compound  symmetry  case  functional  remark  result
hexagonal tantalum nitride (TaN)  #189  germanium dopant on a tantalum site, energetically preferred site among the inequivalent ones  RPBE on r2SCAN geometries  not checked against measurements; may not be converged with the cell's size  solution energy (against bulk Ge and bulk Ta) 3.34 eV
cubic AlSc  #221  silver dopant on an aluminum site  optB86b-vdW on r2SCAN geometries  not checked against measurements  solution energy (against bulk Ag and bulk Al) 0.39 eV
trigonal tantalum hemicarbide (Ta2C)  #164  gallium dopant on a carbon site, rich limits from the elemental reference phases or the onset of spontaneous vacancy formation, neglecting secondary compound phases  optB86b-vdW on r2SCAN geometries  not checked against measurements  solution energy (Ta-rich, Ga from bulk Ga) 3.58 eV; solution energy (C-rich, Ga from bulk Ga) 5.57 eV
additional potassium atom in the amorphous TeO2 matrix  -  in charge state +1, EF = (E_VBM + E_CBM)/2, averaged over the most favourable site per cell  r2SCAN+rVV10 on r2SCAN geometries  not checked against measurements; a learned potential made the glass  solution energy (against bulk K) -2.57 eV; solution energy (against a free K atom) -3.49 eV
cubic rhodium aluminide (RhAl)  #221  Br bound to the Al vacancy, Br coordination: 8 Rh + 6 Al, incl. E_f of the Al vacancy, μ_Br from Br2(g), μ_Al from elemental Al  PBEsol on rescaled r2SCAN geometries  not checked against measurements  solution energy (without zero-point energy) 4.90 eV; solution energy (with zero-point energy from r2SCAN) 4.92 eV
trigonal Al3Ni2  #164  lanthanum dopant on an aluminum site, most favorable crystallographically distinct site, rich conditions limited only by the pure elements or spontaneous vacancies, no other intermetallics or compounds included  optB86b-vdW on r2SCAN geometries  not checked against measurements  solution energy (Ni-rich, La from bulk La) 1.41 eV; solution energy (Al-rich, La from bulk La) 2.44 eV
cubic ruthenium monosilicide (RuSi)  #221  gold dopant on a silicon site  PBEsol on r2SCAN geometries  not checked against measurements; may not be converged with the cell's size  solution energy (against bulk Au and bulk Si) 2.82 eV
TiB2  P6/mmm  Hf on Ti's site, rich limits set by the pure elements or spontaneous vacancies, ignoring other compounds  DFT (r2SCAN)  not checked against measurements; may not be converged with the cell's size  solution energy (Ti-rich, Hf from bulk Hf) 0.49 eV; solution energy (B-rich, Hf from bulk Hf) -2.87 eV
cubic AlOs  #221  copper dopant on an aluminum site, rich limits from the elemental reference phases or the onset of spontaneous vacancy formation, neglecting secondary compound phases  DFT (r2SCAN)  not checked against measurements  solution energy (Os-rich, Cu from bulk Cu) 1.29 eV; solution energy (Al-rich, Cu from bulk Cu) 2.17 eV
an extra Ir atom in amorphous CaMgSi2O6  -  charge +2, Fermi level at mid-gap, mean over cells' lowest sites  DD-PBE0 on r2SCAN geometries  not checked against measurements; a learned potential made the glass  solution energy (against a free Ir atom) -3.21 eV
PtAl2  Fm-3m  Pd on Al's site  PBEsol on r2SCAN geometries  not checked against measurements  solution energy (against bulk Pd and bulk Al) 1.00 eV
TiC  Fm-3m  Ga on C's site, rich limits set by the pure elements or spontaneous vacancies, ignoring other compounds  PBEsol on r2SCAN geometries  not checked against measurements  solution energy (Ti-rich, Ga from bulk Ga) 2.80 eV; solution energy (C-rich, Ga from bulk Ga) 3.47 eV
hexagonal hafnium diboride (HfB2)  #191  nitrogen interstitial, lowest-energy site, N coordinated by 2 B, N from NH3 with H2 released  r2SCAN+rVV10 on rescaled r2SCAN geometries  not checked against measurements  solution energy (without zero-point energy) 4.60 eV; solution energy (with zero-point energy from r2SCAN) 4.20 eV
cubic cobalt disilicide (CoSi2)  #225  cadmium dopant on a cobalt site  PBEsol on r2SCAN geometries  not checked against measurements  solution energy (against bulk Cd and bulk Co) 3.94 eV
cubic molybdenum (Mo)  #229  lanthanum on a lattice site  DFT (r2SCAN)  not checked against measurements  solution energy (against bulk La) 3.17 eV
WC  P-6m2  Be on W's site, rich limits set by the pure elements or spontaneous vacancies, ignoring other compounds  DFT (r2SCAN)  not checked against measurements; may not be converged with the cell's size  solution energy (W-rich, Be from bulk Be) 4.70 eV; solution energy (C-rich, Be from bulk Be) 4.23 eV
orthorhombic dimolybdenum carbide (Mo2C)  #60  zinc dopant on a molybdenum site  DFT (r2SCAN)  not checked against measurements  solution energy (against bulk Zn and bulk Mo) 1.54 eV
additional tin atom in the amorphous W39Si23N38 matrix  -  atom relaxed after insertion at the largest voids, unweighted mean over sites  RPBE on r2SCAN geometries  not checked against measurements; a learned potential made the glass; an estimate, as the glass settled further at some sites; the glass settled further at some sites  solution energy (against bulk Sn) 1.19 eV
cubic niobium (Nb)  #229  scandium on a lattice site  optB86b-vdW on r2SCAN geometries  not checked against measurements  solution energy (against bulk Sc) 0.56 eV
Ta5N6  P63/mcm  C trapped at a vacancy of Ta, the lowest of the inequivalent Ta sites, C next to 1 N, host N/Ta displaced off the lattice sites, including the vacancy's formation, C taken from CH4 with release of H2, removed Ta referred to the pure element  RPBE on rescaled r2SCAN geometries  not checked against measurements; the real crystal is probably full of vacancies, unlike this ideal one; a site further from the vacancy may bind it more  solution energy (without zero-point energy) 5.13 eV; solution energy (with zero-point energy from r2SCAN) 4.62 eV
NbAl3  I4/mmm  Rh on Al's site, the lowest of the inequivalent sites, rich limits set by the pure elements or spontaneous vacancies, ignoring other compounds  DFT (r2SCAN)  not checked against measurements  solution energy (Nb-rich, Rh from bulk Rh) -0.46 eV; solution energy (Al-rich, Rh from bulk Rh) 0.18 eV
WN  Pm-3m  Ge on N's site, rich limits set by the pure elements or spontaneous vacancies, ignoring other compounds  DFT (r2SCAN)  not checked against measurements  solution energy (W-rich, Ge from bulk Ge) 4.01 eV; solution energy (N-rich, Ge from bulk Ge) 4.97 eV
amorphous SiOCN with 11% H and one added Zn atom  -  in charge state +2, EF = (E_VBM + E_CBM)/2, averaged over the most favourable site per cell  HSE06 on r2SCAN geometries  not checked against measurements; the glass is a bond-switching model  solution energy (against a free Zn atom) 1.63 eV
an extra Au atom in amorphous La2O3  -  charge +3, Fermi level at mid-gap, mean over cells' lowest sites  DD-PBE0 on r2SCAN geometries  not checked against measurements; a learned potential made the glass; the glass settled further in some cells  solution energy (against a free Au atom) 0.30 eV
tetragonal tungsten disilicide (WSi2)  #139  vanadium dopant on a silicon site, rich limits from the elemental reference phases or the onset of spontaneous vacancy formation, neglecting secondary compound phases  DFT (r2SCAN)  not checked against measurements; may not be converged with the cell's size  solution energy (W-rich, V from bulk V) 1.35 eV; solution energy (Si-rich, V from bulk V) 1.82 eV
hexagonal zirconium (Zr)  #194  platinum on a lattice site  PBEsol on r2SCAN geometries  not checked against measurements  solution energy (against bulk Pt) -1.26 eV
tetragonal titanium trialuminide (TiAl3)  #139  cadmium dopant on an aluminum site, energetically preferred site among the inequivalent ones  optB86b-vdW on r2SCAN geometries  not checked against measurements  solution energy (against bulk Cd and bulk Al) 1.07 eV
additional iridium atom in the amorphous SrTiO3 matrix  -  in the 0 charge state, mean over the most stable site of each cell  DD-PBE0 on r2SCAN geometries  not checked against measurements; a learned potential made the glass  solution energy (against a free Ir atom) -3.04 eV
cubic nickel disilicide (NiSi2)  #225  scandium dopant on a nickel site  RPBE on r2SCAN geometries  not checked against measurements  solution energy (against bulk Sc and bulk Ni) 2.89 eV
cubic purple plague (AuAl2)  #225  manganese dopant on an aluminum site  optB86b-vdW on r2SCAN geometries  not checked against measurements  solution energy (against bulk Mn and bulk Al) 1.21 eV
orthorhombic titanium disilicide (TiSi2)  #63  molybdenum interstitial  PBEsol on r2SCAN geometries  not checked against measurements  solution energy (against bulk Mo) 3.94 eV
tetragonal TaTiN2  #141  F bound to the Ti vacancy, F next to 6 N, 2 Ta and 1 Ti, vacancy formation included, F from HF releasing H2, removed Ti referenced to the pure element  PBEsol on rescaled r2SCAN geometries  not checked against measurements; the real crystal is probably full of vacancies, unlike this ideal one  solution energy (without zero-point energy) 5.01 eV; solution energy (with zero-point energy from r2SCAN) 4.97 eV